Calculated properties

Calculations on Cd$_3$PbSn$_2$S$_6$ (space group Pm, monoclinic) with hybrid DFT (HSE06) yield a calculated E$_{gap}$ of 0.9 eV.
With DFT-PBEsol, we obtain for CuInBi (space group P6$_3$mc, hexagonal) a lowest optical-branch frequency at the BZ center (negative for an imaginary mode) of 40.95 cm⁻¹.
Calculations on Ba$_2$AgSb (space group R3m, rhombohedral) with WC yield an enthalpy of formation of -0.6 eV/atom.
Calculations on KAgH$_2$ (space group C2/m, monoclinic) with PET-OMAD-S (machine-learned potential) yield an enthalpy of formation of -0.1 eV/atom.
With GAM, we obtain for Mg$_2$In$_2$Br$_5$Cl (space group I4/mmm, tetragonal) (remark: doubtful: the cell and its end members may not have kept one structure) a mixing energy relative to MgInCl$_3$ and MgInBr$_3$ in the Pm$\bar{3}$m structure of 0.406 meV/atom.
With DFT-PBEsol, we obtain for MgGaBi (space group F$\bar{4}$3m, cubic) (remark: without LO-TO splitting) a highest-frequency Γ mode without LO–TO splitting of 212 cm⁻¹.
With DFT (LDA), we obtain for KRbAu$_2$ (space group P4/mmm, tetragonal) a mean atomic volume of 28 Å^3/atom.
Calculations on B$_4$P$_3$Sb (space group Amm2, orthorhombic) with HSEsol yield a calculated lowest direct bandgap of 1.169 eV.
Calculations on Mn3Ge (space group P63/mmc) with DFT-PBEsol yield a lowest optical-branch frequency at the BZ center (negative for an imaginary mode) of 131.0 cm⁻¹.
With HSE12s, we obtain for ZnY$_3$N (space group Pmmm, orthorhombic) a lowest optical-branch frequency at the BZ center (negative for an imaginary mode) of 69.49 cm⁻¹.
Calculations on cotunnite-type magnesium dihydride with DFT (r2SCAN) yield a transverse acoustic velocity v$_T$ in polycrystalline form of 3.978 km s⁻¹ and a Debye temperature Θ$_D$ from the average sound velocity of 660.1 K.
With RPA@r2SCAN, we obtain for Mg$_2$Rh$_3$In (space group Cmmm, orthorhombic) (remark: doubtful: it includes the strain energy of another functional's geometry) an enthalpy of formation of -0.5 eV/atom.